Calculated properties

When Fe2Al2Si3 (#2) is calculated with r2SCAN, the density is 4.10 g/cc, the E_compound − E_competing phases is 57 meV/atom and the E_coh is 4.56 eV per atom. We ran r2SCAN on Sr3Al2O6 (I4/mmm) and found that its density is 4.83 g/cc, its E_compound − E_competing phases is 43 meV/atom and its E_coh is 5.86 eV per atom. We ran r2SCAN+rVV10 on FeBi (P4/nmm) and found that its density is 9.48 g/cc, its E_compound − E_competing phases is 321 meV/atom, its E_coh is 3.41 eV per atom and its total density of states (TDOS) at EF is 0.44 per eV per atom. We ran r2SCAN on ErHfCoSi2 (C2/m) (no spin) and found that its density is 9.24 g/cc and its total density of states (TDOS) at EF is 0.53 per eV per atom. When Ta2Ru3 (#62) is calculated with r2SCAN, the density is 14.35 g/cc, the E_compound − E_competing phases is -19 meV/atom, the E_coh is 7.39 eV per atom and the total density of states (TDOS) at EF is 0.34 per eV per atom. We ran r2SCAN on SrCaS2 (#166) and found that its density is 3.15 g/cc, its E_compound − E_competing phases is 13 meV/atom and its E_coh is 4.90 eV per atom. When Li2AcV2O6 (#51) is calculated with r2SCAN, the density is 6.05 g/cc, the E_compound − E_competing phases is 90 meV/atom and the E_coh is 5.81 eV per atom. We ran r2SCAN on Cr2GeO5 (#15) and found that its density is 5.44 g/cc, its E_compound − E_competing phases is 50 meV/atom and its E_coh is 5.29 eV per atom. When Hf2SnO5 (#14) is calculated with r2SCAN+rVV10, the density is 8.95 g/cc, the E_compound − E_competing phases is 26 meV/atom and the E_coh is 7.12 eV per atom. We ran r2SCAN+rVV10 on Ni3GeS5 (Pmn21) and found that its density is 4.55 g/cc, its E_compound − E_competing phases is 33 meV/atom, its E_coh is 4.24 eV per atom and its total density of states (TDOS) at EF is 0.17 per eV per atom. When Zn2ZrTiTe6 (Pm) is calculated with r2SCAN+rVV10, the density is 5.95 g/cc, the E_compound − E_competing phases is 102 meV/atom, the E_coh is 3.61 eV per atom and the total density of states (TDOS) at EF is 0.06 per eV per atom. When Ag2PtO3 (C2/m) is calculated with r2SCAN, the density is 9.14 g/cc and the E_coh is 3.68 eV per atom.